Calculated properties

With r²SCAN, we obtain for a (001)-oriented orthorhombic NbW2MoB4 surface (Amm2, #38) a surface formation energy of 2.82 J/m^2.
Calculations on the (010) surface of GdNiGa2 (Cmcm) with r²SCAN yield a surface formation energy of 1.22 J/m^2.
Calculations on a (001)-oriented tetragonal HoTiGe surface (P4/nmm, #129) with r²SCAN yield a surface formation energy of 0.85 J/m^2.
Calculations on a (201)-oriented tetragonal GaOF surface (P41212, #92) with r²SCAN yield a surface formation energy of 0.96 J/m^2.
Calculations on a (010)-oriented CrB-type ZrNi surface (spin polarisation off) with r2SCAN+rVV10 yield a surface formation energy of 1.88 J/m^2.
Calculations on a (010)-oriented orthorhombic KP3O8 surface (Pnma, #62) with r²SCAN yield a surface formation energy of 0.22 J/m^2.
Calculations on a (010)-oriented orthorhombic Y2SiS surface (Cmcm, #63) with r²SCAN yield a surface formation energy of 0.61 J/m^2.
Calculations on a (100)-oriented orthorhombic HoZr3Ir2 surface (Pmc21, #26) with r²SCAN yield a surface formation energy of 1.71 J/m^2.
Calculations on the (010) surface of Ba4InO (Cmcm) with r2SCAN+rVV10 yield a surface formation energy of 0.40 J/m^2.
Calculations on a (110)-oriented tetragonal Ti3Cu4 surface (I4/mmm, #139) with r²SCAN yield a surface formation energy of 1.89 J/m^2.
With r²SCAN, we obtain for a (101)-oriented Co2Si-type Ni2Ge surface (spin polarisation off) a surface formation energy of 1.54 J/m^2.
With r²SCAN, we obtain for the (11-23) surface of Ti3PtC (R-3c) a surface formation energy of 2.59 J/m^2.
Calculations on a (121)-oriented orthorhombic YPd2Cu2Ag surface (Imm2, #44) with r²SCAN yield a surface formation energy of 1.51 J/m^2.
Calculations on the (110) surface of Zn3BeS4 (I-42m) with r²SCAN yield a surface formation energy of 0.58 J/m^2.
Calculations on a (101)-oriented cubic Y8MnNi8Bi7 surface (F-43m, #216) with r²SCAN yield a surface formation energy of 1.31 J/m^2.
Calculations on a (10-10)-oriented hexagonal MgCo6Ge6 surface (P6/mmm, #191) (spin polarisation off) with r²SCAN yield a surface formation energy of 1.65 J/m^2.
With r²SCAN, we obtain for a (51-1)-oriented monoclinic Co2Ni5 surface (C2/c, #15) a surface formation energy of 2.36 J/m^2.
With r²SCAN, we obtain for a (11-23)-oriented rhombohedral CdAl4As4S surface (R3m, #160) (remark: may be polar) a surface formation energy of 0.89 J/m^2.
Calculations on a (21-31)-oriented HP-LaPdSn surface with r²SCAN yield a surface formation energy of 1.05 J/m^2.
Calculations on the (22-1) surface of BiIn(BO3)2 (C2) with r²SCAN yield a surface formation energy of 0.72 J/m^2.
With r²SCAN, we obtain for a (113)-oriented monoclinic Co8Ni3 surface (C2/m, #12) a surface formation energy of 2.28 J/m^2.
With r²SCAN, we obtain for a (31-1)-oriented monoclinic Mo4N3 surface (C2/m, #12) a surface formation energy of 1.96 J/m^2.
Calculations on a (010)-oriented orthorhombic Sc2Nb3Si3 surface (Amm2, #38) with r2SCAN+rVV10 yield a surface formation energy of 2.22 J/m^2.
With r2SCAN+rVV10, we obtain for a (211)-oriented cubic AgTe3 surface (Im-3m, #229) a surface formation energy of 0.42 J/m^2.